| crystal | symmetry | case | theory | remark | result |
|---|---|---|---|---|---|
| Ca4N2Cl | No. 166 | - | r2SCAN+rVV10 | - | ⟨γ⟩_Wulff 0.69 J m-2; degree of flatness of the equilibrium particle shape 1.29; elongation of the Wulff shape 1; formation energy ΔE_f for a 5 nm crystallite -1.354 eV per atom |
| CsSc5Hf2S12 | C2/m | - | r2SCAN+rVV10 | - | ⟨γ⟩_Wulff 0.44 J m-2; Wulff area fraction of the main facet family 53 %; degree of flatness of the equilibrium particle shape 2.43; elongation of the Wulff shape 1.09; sphericity of the equilibrium crystal shape 0.78; formation energy ΔE_f for a 5 nm crystallite -1.971 eV per atom |
| TlTaO3 | No. 221 | - | r²SCAN | with most of the surface rearranged | ⟨γ⟩_Wulff 0.49 J m-2; Wulff area fraction of the main facet family 100 %; degree of flatness of the equilibrium particle shape 1; elongation of the Wulff shape 1; sphericity of the equilibrium crystal shape 0.95; formation energy ΔE_f for a 5 nm crystallite -2.331 eV per atom |
| Rb3MnRh2Sn4O14 | No. 2 | - | r²SCAN | - | ⟨γ⟩_Wulff 0.60 J m-2; Wulff area fraction of the main facet family 54 %; degree of flatness of the equilibrium particle shape 2.53; elongation of the Wulff shape 1.12; formation energy ΔE_f for a 5 nm crystallite -1.594 eV per atom |
| Li5Ta6Se12 | No. 157 | - | r²SCAN | - | ⟨γ⟩_Wulff 0.59 J m-2; Wulff area fraction of the main facet family 51 %; degree of flatness of the equilibrium particle shape 2.27; elongation of the Wulff shape 1; sphericity of the equilibrium crystal shape 0.80; formation energy ΔE_f for a 5 nm crystallite -1.021 eV per atom |
| In4W6N9 | No. 187 | - | r2SCAN+rVV10 | - | ⟨γ⟩_Wulff 1.24 J m-2; Wulff area fraction of the main facet family 63 %; degree of flatness of the equilibrium particle shape 3.52; elongation of the Wulff shape 1; sphericity of the equilibrium crystal shape 0.71; formation energy ΔE_f for a 5 nm crystallite -0.319 eV per atom |
| Zr5Si2SbO | No. 63 | - | r²SCAN | - | ⟨γ⟩_Wulff 1.55 J m-2; Wulff area fraction of the main facet family 26 %; degree of flatness of the equilibrium particle shape 1.12; elongation of the Wulff shape 1.03; sphericity of the equilibrium crystal shape 0.95; formation energy ΔE_f for a 5 nm crystallite -1.115 eV per atom |
| PbFCl-type DyOCl | - | face: (0 0 1) | r²SCAN | - | ⟨γ⟩_Wulff 0.39 J m-2; Wulff area fraction of the main facet family 70 %; degree of flatness of the equilibrium particle shape 4.97; elongation of the Wulff shape 1; sphericity of the equilibrium crystal shape 0.62; formation energy ΔE_f for a 5 nm crystallite -3.388 eV per atom |
| CoTa2F12·2H2O | No. 2 | - | r2SCAN+rVV10 | - | ⟨γ⟩_Wulff 0.22 J m-2; Wulff area fraction of the main facet family 32 %; degree of flatness of the equilibrium particle shape 1.26; elongation of the Wulff shape 1.03; formation energy ΔE_f for a 5 nm crystallite -2.628 eV per atom |
| MnTiO4 | No. 83 | - | r2SCAN+U | - | ⟨γ⟩_Wulff 0.87 J m-2; Wulff area fraction of the main facet family 42 %; degree of flatness of the equilibrium particle shape 1; elongation of the Wulff shape 1.78; sphericity of the equilibrium crystal shape 0.89; formation energy ΔE_f for a 5 nm crystallite -2.428 eV per atom |
| Na2ThOs4Si2P2 | No. 139 | face: (0 0 1) | r²SCAN | - | ⟨γ⟩_Wulff 0.69 J m-2; Wulff area fraction of the main facet family 68 %; degree of flatness of the equilibrium particle shape 4.56; elongation of the Wulff shape 1; sphericity of the equilibrium crystal shape 0.65; formation energy ΔE_f for a 5 nm crystallite -0.453 eV per atom |
| Bi4TeI | No. 164 | - | r2SCAN+rVV10 | - | ⟨γ⟩_Wulff 0.30 J m-2; Wulff area fraction of the main facet family 53 %; degree of flatness of the equilibrium particle shape 2.84; elongation of the Wulff shape 1; sphericity of the equilibrium crystal shape 0.78; formation energy ΔE_f for a 5 nm crystallite -0.076 eV per atom |
| KY2Zr3N6 | No. 164 | - | r2SCAN+rVV10 | - | ⟨γ⟩_Wulff 1.18 J m-2; Wulff area fraction of the main facet family 63 %; degree of flatness of the equilibrium particle shape 1.91; elongation of the Wulff shape 1; sphericity of the equilibrium crystal shape 0.79; formation energy ΔE_f for a 5 nm crystallite -1.677 eV per atom |
| KNbO2 | No. 194 | - | r²SCAN | - | ⟨γ⟩_Wulff 0.82 J m-2; Wulff area fraction of the main facet family 48 %; degree of flatness of the equilibrium particle shape 1.96; elongation of the Wulff shape 1; formation energy ΔE_f for a 5 nm crystallite -2.232 eV per atom |
| Ra2SnO4 | No. 139 | - | r²SCAN | - | ⟨γ⟩_Wulff 0.68 J m-2; Wulff area fraction of the main facet family 52 %; degree of flatness of the equilibrium particle shape 2.07; elongation of the Wulff shape 1 |
| KTi9Ta3C8O6 | P31m | - | r²SCAN | - | ⟨γ⟩_Wulff 0.72 J m-2; Wulff area fraction of the main facet family 65 %; degree of flatness of the equilibrium particle shape 4.13; elongation of the Wulff shape 1; sphericity of the equilibrium crystal shape 0.64; formation energy ΔE_f for a 5 nm crystallite -1.610 eV per atom |
| Mo7CuCd2 | C2/m | - | r²SCAN | - | ⟨γ⟩_Wulff 0.50 J m-2; Wulff area fraction of the main facet family 84 %; degree of flatness of the equilibrium particle shape 9.45; elongation of the Wulff shape 1.11; sphericity of the equilibrium crystal shape 0.44 |
| Na2Th2Ir5Si5 | No. 129 | - | r2SCAN+rVV10 | - | ⟨γ⟩_Wulff 0.72 J m-2; Wulff area fraction of the main facet family 71 %; degree of flatness of the equilibrium particle shape 4.62; elongation of the Wulff shape 1; sphericity of the equilibrium crystal shape 0.63; formation energy ΔE_f for a 5 nm crystallite -0.765 eV per atom |
| LiCuO2 | No. 12 | - | r²SCAN | - | ⟨γ⟩_Wulff 0.54 J m-2; Wulff area fraction of the main facet family 58 %; degree of flatness of the equilibrium particle shape 2.51; elongation of the Wulff shape 2.03; sphericity of the equilibrium crystal shape 0.66; formation energy ΔE_f for a 5 nm crystallite -1.198 eV per atom |
| Zr11N12 | P-3m1 | - | r²SCAN | - | ⟨γ⟩_Wulff 0.80 J m-2; Wulff area fraction of the main facet family 71 %; degree of flatness of the equilibrium particle shape 4.8; elongation of the Wulff shape 1; formation energy ΔE_f for a 5 nm crystallite -1.736 eV per atom |
| Ca2SnO4 | No. 55 | - | r²SCAN | - | ⟨γ⟩_Wulff 1.16 J m-2; Wulff area fraction of the main facet family 37 %; degree of flatness of the equilibrium particle shape 1.07; elongation of the Wulff shape 1.44; sphericity of the equilibrium crystal shape 0.90; formation energy ΔE_f for a 5 nm crystallite -2.605 eV per atom |
| LiMg2AlTeSe3 | No. 166 | - | r2SCAN+rVV10 | - | ⟨γ⟩_Wulff 0.31 J m-2; Wulff area fraction of the main facet family 67 %; degree of flatness of the equilibrium particle shape 3.59; elongation of the Wulff shape 1; sphericity of the equilibrium crystal shape 0.69; formation energy ΔE_f for a 5 nm crystallite -1.102 eV per atom |
| Hf7O13(CO3) | No. 4 | - | r²SCAN | - | ⟨γ⟩_Wulff 0.70 J m-2; Wulff area fraction of the main facet family 63 %; elongation of the Wulff shape 1.02 |
| VW12Pb | No. 139 | - | r²SCAN | - | ⟨γ⟩_Wulff 0.73 J m-2; Wulff area fraction of the main facet family 84 %; degree of flatness of the equilibrium particle shape 9.83; elongation of the Wulff shape 1; sphericity of the equilibrium crystal shape 0.44 |
| orthorhombic antiperovskite Ba3GeO | - | - | r2SCAN+rVV10 | - | ⟨γ⟩_Wulff 0.61 J m-2; Wulff area fraction of the main facet family 62 %; degree of flatness of the equilibrium particle shape 1.02; elongation of the Wulff shape 1.04; sphericity of the equilibrium crystal shape 0.92; formation energy ΔE_f for a 5 nm crystallite -1.412 eV per atom |
| ordered Hf0.25Zr0.75N | No. 221 | - | r²SCAN | - | ⟨γ⟩_Wulff 1.65 J m-2; Wulff area fraction of the main facet family 95 %; degree of flatness of the equilibrium particle shape 1; elongation of the Wulff shape 1; sphericity of the equilibrium crystal shape 0.82; formation energy ΔE_f for a 5 nm crystallite -1.742 eV per atom |
| TiWO5 | No. 12 | - | r²SCAN | with most of the surface rearranged | ⟨γ⟩_Wulff 0.43 J m-2; Wulff area fraction of the main facet family 56 %; degree of flatness of the equilibrium particle shape 1.05; elongation of the Wulff shape 1.84; sphericity of the equilibrium crystal shape 0.83; formation energy ΔE_f for a 5 nm crystallite -2.633 eV per atom |
| Zr5TlB8Bi | No. 156 | - | r2SCAN+rVV10 | - | ⟨γ⟩_Wulff 0.72 J m-2; Wulff area fraction of the main facet family 81 %; degree of flatness of the equilibrium particle shape 7.78; elongation of the Wulff shape 1; sphericity of the equilibrium crystal shape 0.50; formation energy ΔE_f for a 5 nm crystallite -0.725 eV per atom |
| ordered Ba0.5Sr0.5Sc3TaOs3Sb | No. 99 | - | r²SCAN | - | ⟨γ⟩_Wulff 0.64 J m-2; Wulff area fraction of the main facet family 76 %; degree of flatness of the equilibrium particle shape 5.83; elongation of the Wulff shape 1; sphericity of the equilibrium crystal shape 0.57; formation energy ΔE_f for a 5 nm crystallite -0.535 eV per atom |
| HgZn3Se4 | P-43m | - | r2SCAN+rVV10 | - | ⟨γ⟩_Wulff 0.48 J m-2; degree of flatness of the equilibrium particle shape 1; elongation of the Wulff shape 1; sphericity of the equilibrium crystal shape 0.93; formation energy ΔE_f for a 5 nm crystallite -0.571 eV per atom |
| In3O4 | No. 227 | - | GGA-PBEsol | - | ⟨γ⟩_Wulff 0.50 J m-2; degree of flatness of the equilibrium particle shape 1; elongation of the Wulff shape 1; formation energy ΔE_f for a 5 nm crystallite -1.425 eV per atom |
| Cs3SiB11H2 | No. 63 | - | r2SCAN+rVV10 | - | ⟨γ⟩_Wulff 0.34 J m-2; Wulff area fraction of the main facet family 81 %; degree of flatness of the equilibrium particle shape 8.51; elongation of the Wulff shape 1.12; sphericity of the equilibrium crystal shape 0.47 |